First-principles data

Within LAK on r2SCAN geometries, an O atom (bonded to 3 In at 2.03 to 2.10 Å) in amorphous In-Ga-O with In:Ga = 3:1 (defect-free, quenched sample 4) (remark: such values missed their lab check; a learned potential made the glass) is found to have a ¹⁷O QCC (C_Q) of 4.88 MHz.
Within r2SCAN, a Zn atom (bonded to 4 O; 3.84 Å from the defect) at interstitial H (charge +1; as a hydroxyl; nearest metals Zn at 2.3 Å, In at 2.6 Å, In at 2.7 Å, In at 2.8 Å and In at 2.9 Å) in amorphous phase of In-Ga-Zn-O with 5:1:3 cation stoichiometry (remark: not checked against measurements; a learned potential made the glass; without the cell's charged background, about 0.2 eV higher per unit of positive charge; with the core hole its sign may differ) is found to have an initial-state ΔBE(Zn 1s) vs. the Zn mean in the defect-free film of 0.22 eV and an initial-state Zn 1s core-level shift (CLS) from the same atom's binding energy in the pristine structure of -0.01 eV.
gaseous ScCl2(AsH3) (name: (arsine)dichloroscandium) was studied in ωB97M-V//ωB97X-D3(BJ) (remark: not checked against measurements), where its adiabatic ionisation energy equals 6.39 eV.
the first transition state in the aqueous cleavage of the Si-Si bond of Si(OH)F2-SiH3 (a cluster model of silicon) by OH⁻ (3 further explicit waters, etchant at 1 mol/L, associative path; at this point: Si-O forms and 2 H transfers) was studied in B3LYP-D4/C-PCM, where its d(Si–Si) for the bond to the leaving group equals 2.331 Å, its imaginary-mode frequency νi (magnitude) equals 124 cm^-1, its forming Si–O bond distance equals 2.204 Å and its angle of the bond being formed to the leaving-group bond equals 80 deg.
CHOH(ads) on CO-precovered Ru(0001) with a CO areal density of 9.8 × 10^14 cm⁻² (1.02 nm² cell) was studied in rev-vdW-DF2 (remark: this method missed its lab check on clean surfaces), where its formation energy referenced to gas-phase CH4, H2O and H2 equals 0.90 eV.
the gas-phase ion-pair process e⁻ + WCl2(OH) → WCl2⁺ + OH⁻ + e⁻ was studied in CCSD(T)//ωB97X-D3(BJ) (remark: not checked against measurements), where its thermochemical reaction threshold ΔE(0 K) equals 11.01 eV.
the reaction [RuF5]2(g) + 14 SiH2Cl2(g) → Ru2Si3(s) + 5 SiCl2F2(g) + 6 SiHCl3(g) + 11 H2(g) was studied in ωB97M-V with measured sublimation enthalpies and rev-vdW-DF2's formation energy of the solid (remark: this method missed its lab check), where its heat of reaction at 298 K (ΔH) equals -26.77 eV.
An O atom (bonded to 1 In, 1 Ga and 2 Zn; 3.18 Å from the defect) at interstitial H (charge -1; as a hydroxyl; nearest metals Ga at 2.4 Å, Zn at 2.5 Å, Zn at 2.5 Å, In at 2.6 Å and Ga at 2.8 Å) in amorphous phase of In-Ga-Zn-O with 1:2:1 cation stoichiometry was studied in r2SCAN (remark: such values missed their lab check; a learned potential made the glass; metals trap two of the electrons, and in HSE06 such forms are almost never as stable as charge +1), where its ¹⁷O QCC (C_Q) equals -1.67 MHz and its EFG tensor asymmetry equals 0.21.
Within ωB97M-V//ωB97X-D3(BJ), the gas-phase dissociation HfCl2(OEt)⁻ → HfCl2 + OEt⁻ (remark: not checked against measurements) is found to have a D(0 K) of 4.47 eV.
the gas-phase reaction Re(CF3)(CO)5 → Re(CF3)(CO)4 + CO was studied in a collision-limit estimate on ωB97M-V//PBE0-D3(BJ) (remark: not checked against measurements), where its log10 of the upper-bound first-order rate constant (s⁻¹) in the high-pressure limit at 200 °C equals -0.7, its log10 of the upper-bound first-order rate constant (s⁻¹) in the high-pressure limit at 300 °C equals 2.5 and its log10 of the upper-bound first-order rate constant (s⁻¹) in the high-pressure limit at 400 °C equals 4.7.
a Si DB with three C nearest neighbours near the interface of SiO2/4H-SiC, polar faces (0.8 Å into the 4H-SiC from interface 1, the Si face, (0001), of 4H-SiC against SiO2, total charge 0, reaction: Si-H + H2O → Si-OH + H2) was studied in HSE06 (remark: one path at one site in one model; not checked against measurements), where its forward energy barrier equals 2.07 eV, its energy of the transition state relative to the final state equals 2.07 eV and its reaction energy equals 0.00 eV.
Li2Ni12P7 (space group P-6) (r2SCAN structure) was studied in LAK + Boltzmann transport with a constant mean free path (remark: the same calculation in r2SCAN missed its lab check; a component's sign depends on the scattering that is assumed; so anisotropic that a polycrystal's value can lie far from the mean), where its initial slope dρ_H/dB of the ordinary Hall resistivity for B ∥ a at 295 K (negative if electron-like) equals 3.07 ×10⁻¹⁰ m³/C, its weak-field ordinary Hall constant at 295 K for a c-axis field (positive if hole-like) equals 0.663 ×10⁻¹⁰ m³/C and its directional mean of the ordinary Hall coefficient for ωcτ ≪ 1 at 295 K (RH < 0 for electrons) equals 2.27 ×10⁻¹⁰ m³/C.
Within rev-vdW-DF2, Mo(C2H5)F4 adsorbed on Mo(110) (remark: some starts fell apart, so it may be short-lived) is found to have a Mo–H bond length in the adsorbate of 2.10 Å, an adsorbate C–C bond length of 1.53 Å and a longest Mo–F bond in the adsorbed species of 2.09 Å.
the aqueous cleavage of the P-O bond of [PH(O)2-OPH(O)2]²⁻ by water (3 further explicit waters, in pure water, associative path) was studied in PBE0-D3(BJ)/SMD//B3LYP-D4 (remark: this method missed its lab check; continuum solvation is poor at so high a charge), where its overall free-energy barrier ΔG‡ (25 °C, largest climb from the reactants or any earlier minimum) equals 129.2 kJ mol⁻¹ and its base-10 logarithm of the per-bond Eyring rate (s⁻¹) in neat water at 25 °C equals -9.8.
gaseous Si(CH2Ph)Cl3 (name: (benzyl)trichlorosilane) was studied in ωB97M-V//ωB97X-D3(BJ), where its energy change of the cation on relaxation from the neutral geometry equals -0.26 eV.
An ordered monolayer of the carboxylic acid C9H18O2 (R-COOH → RCOO* + ½ H2, R = octyl) on adsorbate-free Cu(100) surface (4.51 molecules per nm², 2 per cell) was studied in rev-vdW-DF2 (remark: not checked against measurements), where its per-molecule reaction energy ΔEr (from the uncoated surface and gaseous reactant, ΔEr < 0 favorable) equals -1.53 eV, its reaction energy per unit area relative to the uncoated surface and gas-phase molecules (negative = favorable) equals -6.9 eV/nm² and its work function Φ of the uncoated substrate equals 4.81 eV.